Computed values

Calculations on monoclinic PbMn2I6 in C2/m with r2SCAN+rVV10 yield an electron band mass of 1.30 mₑ.